Sr2RuMnO6 (space group P4/mcc) | r2SCAN | calculated E_g 0.00 eV
antiperovskite Sr3GeO (space group Pnma) | GW (G0W0 from r2SCAN) (remark: doubtful: the k-mesh, or the interpolation on it, may be too coarse) | calculated lowest direct bandgap 0.919 eV
Lu3Bi3Al2N (space group Fmm2), lattice parameters set to Lu3Sc3Al2N values | HSE06 | electronic density of states near the Fermi level (within about 0.2 eV) 0.350 states/eV per atom
Hf3Rh (space group Pm-3n) | PET-OMat-S (machine-learned potential) (remark: doubtful: the cell is unstable against strain in DFT) | elastic stiffness constant C11 162.2 GPa | elastic stiffness constant C12 112.8 GPa | elastic stiffness constant C44 -31.80 GPa
Pt2Al (space group Pmma), (100) plane strained biaxially by -3% | MACE-MPA-0 (machine-learned potential) | strain-induced change in total energy 29.43 meV per atom | mean in-plane normal stress in the tension-positive convention -10.53 GPa
VCrB8 (space group Pmn21), under 8 GPa | PBEsol | electronic density of states near the Fermi level (within about 0.4 eV) 0.235 states/eV per atom
CoAgCu3 (space group R3m), (0001) plane strained biaxially by -1% | PBEsol+DMFT | largest long-lived d-shell local moment in the paramagnetic state 1.159 μB | largest unscreened (instantaneous) d-shell local moment 1.723 μB | quasiparticle mass renormalisation 3.073
MnRuNi2Al4 (space group P4/mmm) | MACE-MPA-0 (machine-learned potential) | frequency of the lowest Γ-point optical mode (negative values denote imaginary frequencies) 104.6 cm-1
Li4CrFe3O8 (space group P2/m) | LDA | net spin moment 0.93 μB per atom
dithiobiurea (space group P21/c) | HSE06+D3 | calculated E_g 2.73 eV
cubic perovskite barium metatitanate | QSGW | calculated E_g 3.96 eV [observed: band gap 3.41 eV (thermal gap from high-temperature equilibrium conductivity (above 600 C), conductivity minimum vs PO2)]
In3Al2N2P3 (space group R3m), (0001) plane strained biaxially by -3% | TPSSh | calculated E_g 0.36 eV
Mg7Sn (space group P-6m2) | LAK | formation energy 0.00 eV atom⁻¹
Mg2Hg3ZnS6 (space group P3m1), at 1 GPa | r2SCAN | hole effective mass m_h* harmonically averaged over directions 0.395 m_0
Sn4C5 (space group C2/m) | PBEsol | electronic density of states near the Fermi level (within about 0.2 eV) 0.567 states/eV per atom | arithmetic mean of the Voigt and Reuss shear moduli 53.52 GPa | Hill-averaged Young's modulus 140.1 GPa | ν_VRH 0.308 | v_L (polycrystal) 5.348 km/s | transverse elastic wave velocity in the polycrystal 2.815 km/s
Ni2AgS4 (space group P2/m), at 3 GPa | mTASK | electronic density of states near the Fermi level (within about 0.4 eV) 0.260 states/eV per atom